First-principles data

r2SCAN run on tetragonal ZrMn2P2 (I4/mmm, tetragonal), (100) slab, 3.8 Å slab finished: computed VBM–CBM gap = 0.00 eV
HSE06@PBE run on CaZn2P2 (P-3m1), (10-11) surface, 6.1 Å film finished: EA = 3.58 eV
HSE06 run on triclinic ordered Cd0.25Hg0.25Zn0.5Se (P1, triclinic) finished: computed maximum gap around the Fermi energy = 1.207 eV, computed ε(lowest unoccupied) − ε(highest occupied) = 1.207 eV
LDA run on trigonal Fe7Co2 (P-3m1, trigonal), (10-10) slab, 10.3 Å slab finished: near-Fermi-level density of states (DOS, window half-width ≈ 0.2 eV) = 0.950 states/eV per atom, spin polarisation of the electronic states near the Fermi level = -3.62 %, largest on-site spin moment = 2.675 Bohr magnetons
PBEsol run on NaAuO2 (P21/m), Li substituting for Na, 1 in 8 finished: cell parameter a = 3.559 Å, lattice parameter b = 5.871 Å, length of lattice vector c = 5.858 Å, avg. dopant–NN distance (6 neighbors) = 2.397 Å, change in cell volume per atom = -1.948 %
PET-OMat-S (machine-learned potential) run on cubic ZrNiCuAl (F-43m, cubic), gold dopant on a copper site (Au(Cu)), sublattice concentration 1/8 finished: substitutional energy = 0.00 eV
r2SCAN run on monoclinic Rb2TiBr4I2 (C2/m, monoclinic), (001) slab, 12.4 Å slab finished: surface energy γ = 0.07 J m-2
r2SCAN run on PtAu4 (I4/m), (101) surface, 10.3 Å film finished: ⟨d_NN⟩ = 2.792 Å, slab thickness d between the centres of the outermost atoms = 9.346 Å, shortest nearest-neighbor distance = 2.750 Å